First-principles data

Task: estimate the r²SCAN result for Pt on Nb's site in ferroelectric LiNbO3 [R3c] (remark: the spin is unsure).
Answer: local magnetic moment on the Pt atom in charge state 0, within its PAW sphere 0.36 μ_B and local magnetic moment on the Pt atom in charge state -2, within its PAW sphere 0.50 μ_B